Calculated properties

GFN1-xTB (tight binding) gives ordered Si0.25Ge0.75 [No. 187] ([1-100] axis strained uniaxially by +1%) an E(ε) − E(0) of 0.716 meV atom⁻¹ and a stress along the uniaxial loading direction (positive for tension) of 0.951 GPa.
PET-OMAD-S (machine-learned potential) predicts that a two-dimensional (2D) nanosheet of CuCa2O2Br2 (+0.8% in-plane biaxial strain) has an E(ε) − E(0) of 1.456 meV atom⁻¹ and an average in-plane stress σ_2D (+ tensile, − compressive) of 1.369 N/m.
GFN1-xTB (tight binding) gives ordered Si0.375Ge0.625 [No. 6] (ε_biax = +1% in the (010) plane) an E(ε) − E(0) of 2.027 meV atom⁻¹ and a mean in-plane stress (negative in compression) of 1.367 GPa.
PET-OMat-S (machine-learned potential) gives a two-dimensional (2D) nanosheet of ordered WS0.5Se1.5 (in-plane uniaxial ε = +3%, ⊥ shortest lattice translation) an E(ε) − E(0) of 9.309 meV atom⁻¹ and a uniaxial stress as force per unit width (positive for tension) of 3.145 N/m.
DFT-LDA predicts that ordered Hf0.75Zr0.25O2 [No. 115] (+2.4% equibiaxial strain in (001), other strain components zero) has an E(ε) − E(0) of 24.27 meV atom⁻¹ and a mean in-plane stress (negative in compression) of 14.59 GPa.
DFT-LDA predicts that Sb2Te3 (diantimony tritelluride) [No. 62] (ε_biax = +3% in the (100) plane) has an E(ε) − E(0) of 10.25 meV atom⁻¹ and a mean in-plane stress (negative in compression) of 1.634 GPa.
PET-OMAD-S (machine-learned potential) predicts that a sheet of Ti4S4Te3Se (+2.4% biaxial strain in its plane) has an E(ε) − E(0) of 9.029 meV atom⁻¹ and an average in-plane stress σ_2D (+ tensile, − compressive) of 1.636 N/m.
DFT (PBEsol) gives ordered Cd0.4Zn0.6S0.6Te0.4 [No. 160] (+1% equibiaxial strain in (11-20), other strain components zero) an E(ε) − E(0) of 1.583 meV atom⁻¹ and a mean in-plane stress (negative in compression) of 1.241 GPa.